Computed values

r2SCAN on r2SCAN+rVV10 geometries run on Ru(0001)-(2×2) with 0.25 ML of O in hcp sites, intact adsorbed GaEt3, coverage 0.99 per nm² (remark: at best metastable, as a reacted form is lower) finished: work function after adsorption = 4.52 eV
r2SCAN on r2SCAN+rVV10 geometries run on adsorbate-free Ir (111) facet, intact adsorbed AlMe2Cl, coverage 0.98 per nm² (remark: partly dissociated, with a bond stretched by over 18%) finished: work function after adsorption = 5.08 eV